DFT results

[r2SCAN] amorphous In-Ga-Zn-O (In:Ga:Zn = 1:2:1), Ga atom (bonded to 4 O; 2.96 Å from the defect) at interstitial H (charge -1; as a hydroxyl; nearest metals Ga at 2.5 Å, Ga at 2.6 Å, Ga at 2.9 Å, Ga at 3.0 Å and Zn at 3.2 Å) (remark: such values missed their lab check; a learned potential made the glass; metals trap two of the electrons, and in HSE06 such forms are almost never as stable as charge +1): ⁷¹Ga quadrupolar coupling constant C_Q = 18.3 MHz, η_Q = 0.73
[HSE06 on r2SCAN geometries] InGaZnO4 (amorphous), Ga atom (bonded to 4 O; 3.50 Å from the defect) at interstitial H (charge -1; as a hydroxyl; nearest metals Zn at 2.3 Å, Zn at 2.5 Å, Ga at 2.6 Å, Zn at 2.6 Å and Ga at 2.7 Å) (remark: such values missed their lab check; a learned potential made the glass; metals trap two of the electrons, and in HSE06 such forms are almost never as stable as charge +1): ⁷¹Ga quadrupolar coupling constant C_Q = -19.8 MHz
[LAK on r2SCAN geometries] Ga2O3 (amorphous), Ga atom (with a share of the trapped electrons; neighbours O at 1.89, 1.94 and 1.95 Å; nearest metal Ga at 2.49 Å; 1.63 Å from the defect) at an O vacancy holding one H (charge -1; as H on metal; the missing O was bonded to 3 Ga; nearest metals Ga at 1.6 Å, Ga at 1.6 Å, Ga at 2.1 Å, Ga at 3.3 Å and Ga at 3.4 Å) (remark: such values missed their lab check; a learned potential made the glass; metals trap two of the electrons, and in HSE06 such forms are almost never as stable as charge +1): ⁷¹Ga quadrupolar coupling constant C_Q = -30.5 MHz, η_Q = 0.16
[HSE06 on r2SCAN geometries] amorphous indium-gallium oxide (1:1 In:Ga), Ga atom (bonded to 4 O; 3.34 Å from the defect) at an O vacancy (charge +2; the missing O was bonded to 2 In and 1 Ga; nearest metals In at 2.1 Å, Ga at 2.5 Å, In at 2.6 Å, In at 3.2 Å and In at 3.3 Å) (remark: such values missed their lab check; a learned potential made the glass; includes a lasting rearrangement of the glass): ⁷¹Ga quadrupolar coupling constant C_Q = 10.8 MHz
[HSE06 on r2SCAN geometries] amorphous indium-gallium oxide (1:5 In:Ga), Ga atom (bonded to 4 O; 2.68 Å from the defect) at interstitial H (charge +1; as a hydroxyl; nearest metals Ga at 2.3 Å, Ga at 2.6 Å, Ga at 2.6 Å, Ga at 2.7 Å and Ga at 2.9 Å) (remark: such values missed their lab check; a learned potential made the glass): ⁷¹Ga quadrupolar coupling constant C_Q = 19.8 MHz
[r2SCAN] amorphous gallium-zinc oxide (5:1 Ga:Zn), Ga atom (bonded to 4 O at 1.84 to 1.94 Å), undefected host, quenched structure no. 1 (remark: such values missed their lab check; a learned potential made the glass): ⁷¹Ga quadrupolar coupling constant C_Q = -12.8 MHz, η_Q = 0.74
[HSE06 on r2SCAN geometries] amorphous gallium-zinc oxide (1:1 Ga:Zn), Ga atom (bonded to 4 O; 3.13 Å from the defect) at interstitial H (charge +1; as a hydroxyl; nearest metals Ga at 2.2 Å, Zn at 2.4 Å, Zn at 2.5 Å, Zn at 2.6 Å and Ga at 2.7 Å) (remark: such values missed their lab check; a learned potential made the glass): ⁷¹Ga quadrupolar coupling constant C_Q = -12.6 MHz
[r2SCAN] amorphous In-Ga-Zn-O (In:Ga:Zn = 4:2:3), Ga atom (bonded to 4 O; 3.22 Å from the defect) at interstitial H (charge -1; as a hydroxyl; nearest metals Zn at 2.3 Å, Ga at 2.5 Å, Zn at 2.6 Å, In at 2.8 Å and Zn at 2.9 Å) (remark: such values missed their lab check; a learned potential made the glass; it may ionize in a larger cell; metals trap two of the electrons, and in HSE06 such forms are almost never as stable as charge +1; includes a lasting rearrangement of the glass): ⁷¹Ga quadrupolar coupling constant C_Q = 10.0 MHz, η_Q = 0.87